Simulation summary

Within r2SCAN ΔSCF on r2SCAN+rVV10 geometries, a surface Ti atom (bonded to 5 N; 0.2 Å below the surface's top heavy atom; one of 13 alike) of bare TiN(100) surface (remark: its lab check passed, but had no case like this) is found to have a Ti 2p3/2 CLS relative to the substrate component of 0.07 eV, an initial-state Ti 2p3/2 chemical shift referenced to the substrate signal of 0.11 eV and a core-hole screening contribution to the Ti 2p3/2 BE shift relative to the substrate signal of -0.04 eV. Within PBEsol ΔSCF on r2SCAN+rVV10 geometries, a surface Ti atom (bonded to 7 Si, and to O of the adsorbate; level with the adsorbate-free surface's top heavy atom) beside intact adsorbed acetone on bare TiSi2 (001) substrate (C54 phase) (coverage 0.64 per nm²) (remark: its lab check passed, but had no case like this; the thin slab distorts; the surface is metastable, as it has a lower form) is found to have a Ti 2p3/2 CLS relative to the substrate component of 0.54 eV. A surface Ti atom (bonded to 5 O, and to O of the adsorbate; 1.6 Å below the adsorbate-free surface's top heavy atom) beside intact adsorbed iPrOH on hydroxylated anatase TiO2(001) at a terminal OH coverage of 4.7 nm⁻² (coverage 0.78 per nm²) was studied in r2SCAN ΔSCF on r2SCAN+rVV10 geometries (remark: the real surface's full reconstruction is left out; less sure for a transition metal in a compound), where its Ti 2p3/2 CLS relative to the substrate component equals 0.01 eV, its initial-state Ti 2p3/2 chemical shift referenced to the substrate signal equals -0.16 eV and its core-hole screening contribution to the Ti 2p3/2 BE shift relative to the substrate signal equals 0.17 eV.